DFT results

Calculations on MnNb4O12 [P1] (at 300 K) with r²SCAN+U yield a cubic anharmonic force as a percentage of the harmonic force at classical thermal displacements of 14, a percent of heat-carrying phonon scattering due to four-phonon processes of 6 and a percentage of lattice thermal conductivity from wave-like tunnelling of 9. With r2SCAN, we obtain for chalcopyrite As$_{2}$BeSi (at 600 K) a cubic anharmonic force as a percentage of the harmonic force at classical thermal displacements of 21, a percent of heat-carrying phonon scattering due to four-phonon processes of 22 and a percentage of lattice thermal conductivity from wave-like tunnelling of 1. With r²SCAN+U, we obtain for Cl$_{2}$CoO$_{2}$Sr$_{2}$ [I4/mmm, no. 139] (at 300 K) a cubic anharmonic force as a percentage of the harmonic force at classical thermal displacements of 17, a percent of heat-carrying phonon scattering due to four-phonon processes of 10 and a percentage of lattice thermal conductivity from wave-like tunnelling of 5. Calculations on Sr2Mn3O8 [C2/m] (at 300 K) with r²SCAN+U yield a cubic anharmonic force as a percentage of the harmonic force at classical thermal displacements of 14, a percent of heat-carrying phonon scattering due to four-phonon processes of 2 and a percentage of lattice thermal conductivity from wave-like tunnelling of 2. With r²SCAN+U, we obtain for SrNiSi2O6 [C2/c] (at 300 K) a cubic anharmonic force as a percentage of the harmonic force at classical thermal displacements of 14, a percent of heat-carrying phonon scattering due to four-phonon processes of 6 and a percentage of lattice thermal conductivity from wave-like tunnelling of 7. Calculations on Ca$_{2}$O$_{4}$Pt [Cmmm, no. 65] (at 300 K) with r2SCAN yield a cubic anharmonic force as a percentage of the harmonic force at classical thermal displacements of 16, a percent of heat-carrying phonon scattering due to four-phonon processes of 5 and a percentage of lattice thermal conductivity from wave-like tunnelling of 1. Calculations on Ca$_{6}$S$_{8}$Zr [Fm-3m, no. 225] (at 300 K) with r2SCAN yield a cubic anharmonic force as a percentage of the harmonic force at classical thermal displacements of 18, a percent of heat-carrying phonon scattering due to four-phonon processes of 7 and a percentage of lattice thermal conductivity from wave-like tunnelling of 7. Calculations on α-NaFeO2-type HfN$_{2}$Sr (at 300 K) with r2SCAN yield a cubic anharmonic force as a percentage of the harmonic force at classical thermal displacements of 13, a percent of heat-carrying phonon scattering due to four-phonon processes of 14 and a percentage of lattice thermal conductivity from wave-like tunnelling of 4. With r²SCAN+U, we obtain for delafossite AgFeO$_{2}$ [R-3m, no. 166] (at 300 K) a cubic anharmonic force as a percentage of the harmonic force at classical thermal displacements of 19, a percent of heat-carrying phonon scattering due to four-phonon processes of 17 and a percentage of lattice thermal conductivity from wave-like tunnelling of 1. Calculations on NNiOSc [P4/mmm, no. 123] (at 300 K) with r2SCAN yield a cubic anharmonic force as a percentage of the harmonic force at classical thermal displacements of 15, a percent of heat-carrying phonon scattering due to four-phonon processes of 16 and a percentage of lattice thermal conductivity from wave-like tunnelling of 1. Calculations on BeTe$_{2}$Zn [P-4m2, no. 115] (at 300 K) with r²SCAN+rVV10 yield a cubic anharmonic force as a percentage of the harmonic force at classical thermal displacements of 18, a percent of heat-carrying phonon scattering due to four-phonon processes of 12 and a percentage of lattice thermal conductivity from wave-like tunnelling of 0.00. Calculations on Al$_{4}$CuInSe$_{8}$ [C2, no. 5] (at 300 K) with r2SCAN yield a cubic anharmonic force as a percentage of the harmonic force at classical thermal displacements of 18, a percent of heat-carrying phonon scattering due to four-phonon processes of 10 and a percentage of lattice thermal conductivity from wave-like tunnelling of 2. Calculations on ScFe2Si2 [Pbcm] (at 300 K) with r2SCAN yield a cubic anharmonic force as a percentage of the harmonic force at classical thermal displacements of 13, a percent of heat-carrying phonon scattering due to four-phonon processes of 3 and a percentage of lattice thermal conductivity from wave-like tunnelling of 2. Calculations on MnSe$_{4}$Zn$_{3}$ [P-43m, no. 215] (at 600 K) with r2SCAN yield a cubic anharmonic force as a percentage of the harmonic force at classical thermal displacements of 30, a percent of heat-carrying phonon scattering due to four-phonon processes of 27 and a percentage of lattice thermal conductivity from wave-like tunnelling of 4. Calculations on Al$_{2}$BaSe$_{2}$Te$_{2}$ [Cccm, no. 66] (at 300 K) with r²SCAN+rVV10 yield a cubic anharmonic force as a percentage of the harmonic force at classical thermal displacements of 19, a percent of heat-carrying phonon scattering due to four-phonon processes of 10 and a percentage of lattice thermal conductivity from wave-like tunnelling of 6. With r2SCAN, we obtain for Li2ZnSiO4 [Pmn21] (at 300 K) a cubic anharmonic force as a percentage of the harmonic force at classical thermal displacements of 16, a percent of heat-carrying phonon scattering due to four-phonon processes of 4 and a percentage of lattice thermal conductivity from wave-like tunnelling of 2.